Computed values

tetragonal MnTl2F6 in P4_2/mmc, No. 131
functional: r2SCAN+U
average volume per atom: 17 A^3/atom

rhombohedral HgPdFe2Sc4 in R-3m, No. 166, double counting: fixed, kelvin: 600
functional: PBEsol+DMFT at 600 K with a fixed double counting
magnetic-ion character at the poorer band edge in DMFT, set to 0 if gapless or if a wide band determines the gap: 0.0 %

Zr3N3I2 in Immm
functional: r2SCAN+rVV10
mass per unit volume: 5.70 g/cm3
energy relative to competing phases: 222 meV per atom
E_coh: 5.94 eV per atom
Fermi-level density of states: 0.11 per eV per atom

orthorhombic CoTiH4 in Cmcm, No. 63
functional: r²SCAN
net magnetization: 0.0 Bohr magnetons per atom

tetragonal Pb2AgBS4 in I-42m, No. 121, gap: HSE06, wavelength: 589, thickness: 500
functional: r2SCAN+rVV10 with independent particles and HSE06's gap
high-frequency dielectric constant ε_∞ in the independent-particle approximation: 12.23

monoclinic HgBaBO3 in C2/m, No. 12
functional: HSE
calculated band gap: 3.5 eV

rhombohedral Pb3Sr2F10 in R-3m, No. 166
functional: r2SCAN+rVV10
calculated band gap: 5.1 eV

FrCsPdBr4 in Pmmm
functional: r2SCAN+rVV10
formation energy per atom: -1.3 eV per atom